[HSE06 hybrid DFT] Ba3OSb4 (P21/c), (011) face, Sb-terminated, with Sb beneath, from the bulk band edges: electron affinity = 3.80 eV
[r²SCAN+rVV10] Br5RbSn2 (I4/mcm), (001) face, terminated by half a plane of Sn2Br, with 2 Br beneath, from the bulk band edges: electron affinity = 3.53 eV
[r²SCAN+rVV10] InS3Sc (Cmc21), (010) face, S-terminated, with InS beneath, from the bulk band edges: electron affinity = 4.53 eV
[r²SCAN+U] Ti2Si2O7 (C2/m), (110) surface, ending in 2 O over Ti, from the bulk band edges: electron affinity = 3.07 eV
[HSE06 hybrid DFT] Al2MgN4Si (I-42m), (102) face, terminated by 2 N, with MgAl2Si beneath, from the bulk band edges: electron affinity = 2.15 eV
[r²SCAN+rVV10] BiInSe5Sr2 (Cmc21), (010) face, Se-terminated, with Se beneath, from the bulk band edges: electron affinity = 4.50 eV
[HSE06 hybrid DFT] Cr2O8PbRb2 (R-3m), (01-12) face, Rb-terminated, with O and O beneath, from the bulk band edges: electron affinity = 2.23 eV
[r²SCAN+rVV10] Br6K2Se (P4/mnc), (100) face, terminated by half a plane of Br, with half a plane of Br and K2SeBr2 beneath, from the bulk band edges: electron affinity = 4.83 eV
[HSE06 hybrid DFT] β-In2S3, (112) face, terminated by half a plane of InS2, with InS2 and S beneath, from the bulk band edges: electron affinity = 5.08 eV
[r2SCAN meta-GGA] HfO4Zr (Cmmm), (110) face, O-terminated, with Zr beneath, from the bulk band edges: electron affinity = 3.60 eV
[HSE06 hybrid DFT] Ba3C3CoN3 (P63/m), (10-10) face, N-terminated, with Ba beneath, from the bulk band edges: electron affinity = 0.82 eV
[HSE06 hybrid DFT] BaIn2Se4 (Fddd), (010) face, Se-terminated, with In beneath, from the bulk band edges: electron affinity = 4.15 eV
[r²SCAN+rVV10] C17H9Cl2NO3Pb (P-1), (100) face, H-terminated, with Cl beneath, from the bulk band edges: electron affinity = 4.50 eV
[HSE06 hybrid DFT] Ba2S2SnTe2 (P21/m), (10-1) face, Ba-terminated, with Te beneath, from the bulk band edges: electron affinity = 3.07 eV
[r2SCAN meta-GGA] Cu2Ga2Se3Te (C2), (001) face, Se-terminated, with Ga beneath, from the bulk band edges: electron affinity = 4.58 eV
[HSE06 hybrid DFT] huntite-type B4Ga3O12Y, (11-23) face, O-terminated, with 2 O and B beneath, from the bulk band edges: electron affinity = 1.58 eV
[HSE06 hybrid DFT] Cu2S3Sr2 (C2/m), (310) face, Cu-terminated, with Sr beneath, from the bulk band edges: electron affinity = 2.59 eV
[HSE06 hybrid DFT] LaMnO6Sb (P312), (11-20) face, O-terminated, with O and O beneath, from the bulk band edges: electron affinity = 3.94 eV
[HSE06 hybrid DFT] SrAgSF (P4/nmm), (101) surface, ending in S over AgF, from the bulk band edges: electron affinity = 3.49 eV
[r²SCAN+rVV10] C7H8BNO2 (P212121), (010) face, terminated by H (out of H2N), with 2 H (out of H2O), C (out of CH), C2H (out of C3H2), O, CH (out of C3H2), H (out of CH), 2 C, B, H, O (out of H2O), HN (out of H2N) and C beneath, from the bulk band edges: electron affinity = 2.18 eV
[r2SCAN meta-GGA] Bi14MoO24 (P1), (112) face, BiO-terminated, with Bi2O2 and BiO3 beneath, from the bulk band edges: electron affinity = 2.27 eV
[HSE06 hybrid DFT] GaNi2SbTi2 (I-42d), (101) face, TiSb-terminated, with Ni and TiGa beneath, from the bulk band edges: electron affinity = 3.95 eV
[HSE06 hybrid DFT] C4H8Li2O8 (P-1), (012) face, CHO2-terminated, with LiC2H3O beneath, from the bulk band edges: electron affinity = 1.66 eV
[r2SCAN meta-GGA] anglesite (PbSO4) (Pnma), (001) surface, ending in 2 O over S, from the bulk band edges: electron affinity = 2.76 eV
[r2SCAN meta-GGA] CdS2Zn (P-4m2), (112) face, S-terminated, with CdZn beneath, from the bulk band edges: electron affinity = 4.31 eV
[HSE06 hybrid DFT] Sr2YInS5 (Cmc21), (010) surface, ending in S over In, from the bulk band edges: electron affinity = 3.94 eV
[r2SCAN meta-GGA] LaN5Si3 (P212121), (100) face, terminated by La (out of La2Si6), with N (out of 3 N), N, 2 N (out of 3 N), N, LaSi6 (out of La2Si6) and N beneath, from the bulk band edges: electron affinity = 0.78 eV
[r²SCAN+rVV10] AgCu3In4Te8 (P1), (-211) face, terminated by half a plane of Te, with 2 Te beneath, from the bulk band edges: electron affinity = 4.45 eV
[HSE06 hybrid DFT] Ba3GaSb3 (Pnma), (100) face, terminated by 3 Ba (out of Ba3Sb3), with 3 Sb (out of Ba3Sb3), 2 Ga, Ba3Sb3, Ba3Sb3, 2 Ga, Ba3Sb3, Ba3Sb3 and 2 Ga beneath, from the bulk band edges: electron affinity = 2.42 eV
[HSE06 hybrid DFT] Cu2MgSe4Si (I-42m), (001) face, terminated by half a plane of Cu, with 2 Se beneath, from the bulk band edges: electron affinity = 3.41 eV
[HSE06 hybrid DFT] hexagonal delafossite CuO2Sc, (21-30) face, CuO2-terminated, with 2 Sc beneath, from the bulk band edges: electron affinity = 1.46 eV
[HSE06 hybrid DFT] KCaBr3 (Pnma), (001) surface, ending in 2 Br over Br, from the bulk band edges: electron affinity = 1.76 eV